Computed values

Crystal  Case  Theory  Remark  Result
reaction Cu(CF3C(O)CC(CF3)O)(cod)* → Cu(cod)* + CF3C(O)CC(CF3)O* on Al/Cu-terminated η2-CuAl(001) (axes b < c < a)  cod: 1,5-cyclooctadiene  optB88-vdW//rev-vdW-DF2  the same calculation in rev-vdW-DF2 missed its lab check  activation barrier from the adsorbed reactant 0.24 eV
chd* → cyclo[CH2CHCHCHCHCH]* + H* on Ir(111) at an Cl precoverage of 6.8 nm⁻²  1.03 nm² cell, chd: 1,3-cyclohexadiene  rev-vdW-DF2  this method missed its lab check on clean surfaces' barriers; the barrier may be too high, as the path starts above the reactants' lowest state; the layer rearranges into a higher form than its reference, and a lower one may exist  activation barrier from the adsorbed reactant 0.63 eV; energy of the transition state less that on the clean surface, both relative to the gas 1.36 eV
cyclo[CH(SiI2)CHCHCHCH]* → cyclo[CH(SiI)CHCHCHCH]* + I* step on ZrSi2(021) (Si termination, axes c < a < b)  -  RPBE//rev-vdW-DF2  the saddle is mainly another motion than the bond's breaking; the top lies below the separated reactants or products  activation barrier from the adsorbed reactant -0.01 eV
the reaction MoO2* → MoO* + O* on Mo(110) precovered with 7.1 C per nm²  1.12 nm² cell  RPBE//rev-vdW-DF2  the surface itself rearranges; the layer has a lower arrangement that the search missed; the search may have missed a lower arrangement of the layer; may include a further rebuilding of the surface  activation barrier from the adsorbed reactant 1.26 eV
the reaction AlH3(N(CH3)3)* → AlH3* + N(CH3)3* on Al-terminated RuAl(100) precovered with 22.3 Ru per nm²  1.07 nm² cell  RPBE//rev-vdW-DF2  a bond is so stretched that an adsorbate may be little more than its pieces; the program warned about an electronic state; a pose with a barely broken bond is lower; an adsorbed state may be short-lived; it may split as it lands; the layer has a lower arrangement that the search missed; the layer is metastable  activation barrier from the adsorbed reactant 1.79 eV
the reaction Mo((CH3)3CN)(N(CH3)2)2* → Mo((CH3)3CN)(N(CH3)2)* + N(CH3)2* on Si-terminated Mo5Si3(110)  -  RPBE//rev-vdW-DF2  the barrier may be too low, as DFT didn't follow the whole path; the top lies below the separated reactants or products  activation barrier from the adsorbed reactant -0.08 eV
splitting of surface-bound Rh(C2H4)(acac) into Rh(C2H4)* and acac* at Rh(100)  acac: acetylacetonate  r2SCAN+rVV10//rev-vdW-DF2  the same calculation in rev-vdW-DF2 missed its lab check  activation barrier from the adsorbed reactant 0.44 eV
the reaction Al(CH2CHCH2)I2* → Al(CH2CHCH2)I* + I* on Al-terminated NiAl(100)  -  RPBE//rev-vdW-DF2  -  activation barrier from the adsorbed reactant 0.11 eV; energy of the transition state relative to the gas-phase reactant -2.11 eV
MoO2Cl2* dissociation into MoOCl2* and O* on Si-terminated Mo3Si(110) with 14.8 preadsorbed H atoms per nm²  periodic surface cell of 1.35 square nanometres  r2SCAN+rVV10//rev-vdW-DF2  the same calculation in rev-vdW-DF2 missed its lab check on clean surfaces' barriers; the layer rearranges into a higher form than its reference, and a lower one may exist; an adsorbed state may be short-lived; a lower path, on which other bonds change too, may exist  activation barrier from the adsorbed reactant 0.99 eV
surface step Al(C2H5)3(ads) → Al(C2H5)2(ads) + C2H5(ads) on Al-terminated θ-CuAl2(001) with a preadsorbed hfac coverage of 1.1 nm⁻²  1.83 nm² cell, hfac: hexafluoroacetylacetonate  RPBE//rev-vdW-DF2  the surface itself rearranges; the reactant is unbound in this method, so this means little  activation barrier from the adsorbed reactant 0.12 eV
SiF2I* → SiFI* + F* on Co/Si-terminated CoSi2(110)  -  rev-vdW-DF2  this method missed its lab check  activation barrier from the adsorbed reactant 0.86 eV
reaction Sc(Me-amd)Cp2* → Sc(CH3NC(CH3)NCH2)Cp2* + H* on Al/Sc-terminated Al3Sc(111) precovered with 15.3 Al per nm²  2.03 nm² cell, Me-amd: N,N'-dimethylacetamidinate  r2SCAN+rVV10//rev-vdW-DF2  the same calculation in rev-vdW-DF2 missed its lab check on clean surfaces' barriers; the surface itself rearranges; the layer rearranges into a higher form than its reference, and a lower one may exist; only an estimate, as no saddle converged  activation barrier from the adsorbed reactant 1.52 eV; energy of the transition state relative to the gas-phase reactant 0.71 eV
Ni2Al3(10-11) surface reaction AlH3(N(CH3)3) → AlH3 + N(CH3)3 (Al termination, all species adsorbed)  -  rev-vdW-DF2  this method missed its lab check; the barrier may be too low, as DFT didn't follow the whole path  activation barrier from the adsorbed reactant 1.03 eV; energy of the transition state relative to the gas-phase reactant -1.05 eV
elementary step *MoF2 → *MoF + *F on tetragonal-phase MoSi2(110) with mixed Mo/Si termination  -  r2SCAN+rVV10//rev-vdW-DF2  the same calculation in rev-vdW-DF2 missed its lab check  activation barrier from the adsorbed reactant 1.03 eV
reaction Ru(Me-amd)2(CO)2* → Ru(Me-amd)2(CO)* + CO* on Ru(0001) precovered with 23.9 B per nm²  1.59 nm² cell, Me-amd: N,N'-dimethylacetamidinate  optB88-vdW//rev-vdW-DF2  the same calculation in rev-vdW-DF2 missed its lab check on clean surfaces' barriers; the surface itself rearranges; the barrier may be too high, as the path starts above the reactants' lowest state; the search may have missed a lower arrangement of the layer  activation barrier from the adsorbed reactant 2.83 eV
F loss from SiH2F* to give SiH2* and F* on the Si-terminated (210) facet of HfSi (axis convention b < c < a)  -  rev-vdW-DF2  this method missed its lab check  activation barrier from the adsorbed reactant 0.29 eV
the reaction SiH3Cl* → SiH2Cl* + H* on Si-terminated PtSi(011) (axes b < a < c) precovered with 17.7 Pt per nm²  1.58 nm² cell  r2SCAN+rVV10//rev-vdW-DF2  the same calculation in rev-vdW-DF2 missed its lab check on clean surfaces' barriers; an adsorbed state may be short-lived; it may split as it lands; the path may rise further; only an estimate, as no saddle converged; further bonds break past the saddle; the top lies below the separated reactants or products  activation barrier from the adsorbed reactant -0.10 eV
bond scission in Ti(CH3)Cl3* to give TiCl3* and CH3* on Al-terminated Al3Ti(110) with a pre-existing C adlayer of 10.7 atoms per nm²  periodic surface cell of 1.4 square nanometres  optB88-vdW//rev-vdW-DF2  the same calculation in rev-vdW-DF2 missed its lab check on clean surfaces' barriers; the surface itself rearranges; the layer rearranges into a lower form than its reference; an adsorbed state may be short-lived; it may split as it lands; the layer has a lower arrangement that the search missed; counts from the reactant's rearranged layer; the top may be too high, as its layer is in a higher form than the reactant's; may include a further rebuilding of the surface  activation barrier from the adsorbed reactant 0.57 eV
decomposition of adsorbed cyclo[C(CH3)CH(SiI2)CHCHCH] into the adsorbates cyclo[C(CH3)CH(SiI)CHCHCH] and I on ScSi(010) terminated by Sc and Si (unit cell with c < a < b)  -  r2SCAN+rVV10//rev-vdW-DF2  the same calculation in rev-vdW-DF2 missed its lab check  activation barrier from the adsorbed reactant 0.11 eV
CH3CHCH2* → CH3CCH2* + H* on Hf/N-terminated HfN(100)  -  optB88-vdW//rev-vdW-DF2  the same calculation in rev-vdW-DF2 missed its lab check  activation barrier from the adsorbed reactant 0.94 eV; energy of the transition state relative to the gas-phase reactant -0.17 eV
N-transfer step from adsorbed CH3N to the Pt(111) surface, CH3N* → CH3* + N*  -  r2SCAN+rVV10//rev-vdW-DF2  the same calculation in rev-vdW-DF2 missed its lab check  activation barrier from the adsorbed reactant 1.80 eV
reaction AlH(CH3)2* → AlH(CH3)* + CH3* on Al-terminated γ-TiAl(110) precovered with 8.8 Cl per nm²  periodic surface cell of 1.37 square nanometres  r2SCAN+rVV10//rev-vdW-DF2  the same calculation in rev-vdW-DF2 missed its lab check on clean surfaces' barriers; the surface itself rearranges; the layer rearranges into a lower form than its reference; it may split as it lands; the layer has a lower arrangement that the search missed; counts from the reactant's rearranged layer; the top may be too high, as its layer is in a higher form than the reactant's; the search may have missed a lower arrangement of the layer; may include a further rebuilding of the surface; the layer is metastable; the slab's lower magnetic state isn't used  activation barrier from the adsorbed reactant 0.34 eV
reaction Ni(dmap)2* → Ni(CH3N(CH3)CHCH(CH3)O)(dmap)* + H* on Ni/Si-terminated NiSi(111) precovered with 1.3 dmap per nm²  1.54 nm² cell, dmap: 1-dimethylamino-2-propoxide  optB88-vdW//rev-vdW-DF2  the same calculation in rev-vdW-DF2 missed its lab check on clean surfaces' barriers; further bonds break past the saddle  activation barrier from the adsorbed reactant 1.75 eV; energy of the transition state relative to the gas-phase reactant -2.93 eV
WOCl4* dissociation to WCl4* + O* over Si-precovered, Si-terminated tetragonal WSi2(112) (14.5 adatoms/nm²)  periodic surface cell of 1.24 square nanometres  optB88-vdW//rev-vdW-DF2  the same calculation in rev-vdW-DF2 missed its lab check on clean surfaces' barriers; the surface itself rearranges; the layer rearranges into a lower form than its reference; the barrier may be too high, as the path starts above the reactants' lowest state; the saddle has no imaginary mode on a rigid slab; the search may have missed a lower arrangement of the layer; further bonds break past the saddle  activation barrier from the adsorbed reactant 0.59 eV